crystal & space group & case & method & result \\
\hline
orthorhombic CaB2C6 & Fmm2 & - & r²SCAN & average volume per atom 11.4 A^3/atom \\
orthorhombic Zn6Ag6Nd(121) surface & Immm & - & r²SCAN & γ_surf 1.13 J/m^2 \\
tetragonal Hf8N5 & P-4m2 & B in an interstitial position (B_i) & r²SCAN & interstitial boron binding energy 1.26 eV; relaxation volume of one B interstitial 5.4 Å3; difference in total cell magnetic moment (with minus without one interstitial B atom) 0.00 μ_B \\
V3Te & Pm-3n & (110) surface & r²SCAN & γ_surf 1.73 J/m^2 \\